Calculated properties

CdGaSbS (space group Pmn21), (120) surface plane | r²SCAN | surface energy per unit area 0.43 J m-2
Hf3TaRu4 (space group P4/mmm), (118) surface | r²SCAN | surface energy per unit area 2.59 J m-2
Cs2SnGe3O9 (space group P63/m), (10-10) surface plane | r²SCAN (remark: may be polar) | surface energy per unit area 1.34 J m-2
Li2Cd5O5 (space group C2/m), (101) surface plane | r²SCAN | surface energy per unit area 0.73 J m-2
TcFe6Ge (space group Cmmm), (010) surface | r²SCAN | surface energy per unit area 2.21 J m-2
alpha-AgSbS2 (space group C2/c), (31-2) surface | r2SCAN+rVV10 | surface energy per unit area 0.45 J m-2
YCu4Zn2 (space group I4/mmm), (112) surface plane | r²SCAN | surface energy per unit area 1.43 J m-2
InSnS3 (space group R-3), (11-26) surface plane | r2SCAN+rVV10 | surface energy per unit area 0.30 J m-2
K2Te3 (dipotassium tritelluride) (space group Cmc21), (101) surface plane | r2SCAN+rVV10 | surface energy per unit area 0.33 J m-2
GaAlP2 (space group P-4m2), (112) surface | r2SCAN+rVV10 | surface energy per unit area 1.12 J m-2
CdIn2S4 (cadmium thioindate) (space group Fd-3m), (310) surface plane | r2SCAN+rVV10 | surface energy per unit area 0.68 J m-2
Zr3ZnO (space group Cmcm), (131) surface | r²SCAN | surface energy per unit area 1.80 J m-2
Ho2Ni5B4 (space group C2/m), (001) surface, no spin | r²SCAN | surface energy per unit area 1.76 J m-2
CeGaSbO6 (space group P312), (10-11) surface plane | r²SCAN (remark: may be polar) | surface energy per unit area 1.14 J m-2
Zr3GeO8 (space group I-42m), (110) surface plane | r²SCAN | surface energy per unit area 1.59 J m-2
Y3InO6 (space group Pnnm), (100) surface | r²SCAN | surface energy per unit area 1.08 J m-2
ordered Hf0.125Zr0.875 (space group Immm), (100) surface plane | r²SCAN | surface energy per unit area 1.93 J m-2
Sc2PtGe (space group P21/m), (001) surface plane | r²SCAN | surface energy per unit area 1.32 J m-2
RbLi2BO3 (space group Pnma), (010) surface plane | r2SCAN+rVV10 | surface energy per unit area 0.61 J m-2
HfAsH (space group P-6m2), (10-11) surface plane | r2SCAN+rVV10 | surface energy per unit area 1.79 J m-2
BaZn2Ge2 (space group I4/mmm), (001) surface plane | r²SCAN | surface energy per unit area 0.81 J m-2
Li2SnSe3 (space group Cc), (010) surface plane | r²SCAN (remark: perhaps lowered by a distortion) | surface energy per unit area 0.36 J m-2
Zn2Sn2Sb3P (space group C2), (001) surface plane | r2SCAN+rVV10 | surface energy per unit area 0.67 J m-2
Sr2AgIn3 (space group Cm), (31-2) surface plane | r²SCAN | surface energy per unit area 0.65 J m-2
Ta3N (space group P6322), (10-10) surface plane | r²SCAN | surface energy per unit area 2.96 J m-2
WZ indium monophosphide, (21-30) surface plane | r²SCAN | surface energy per unit area 0.65 J m-2 [observed: InP (F-43m): surface energy = 0.86 J/m² ((110) face, fracture surface energy)]
NbW5 (space group Cmmm), (130) surface | r2SCAN+rVV10 | surface energy per unit area 4.01 J m-2
NaNb3O8 (sodium triniobate) (space group P21/c), (10-2) surface plane | r²SCAN | surface energy per unit area 0.91 J m-2
MnCo2Al4 (space group R-3m), (11-20) surface plane | r²SCAN | surface energy per unit area 1.95 J m-2
Cu2AlSi2 (space group P4/nmm), (112) surface plane | r²SCAN | surface energy per unit area 0.90 J m-2
ScHfSi2 (space group Amm2), (110) surface plane | r²SCAN | surface energy per unit area 1.51 J m-2
Cu2MgGeTeSe3 (space group Cm), (001) surface | r²SCAN (remark: may be polar) | surface energy per unit area 0.82 J m-2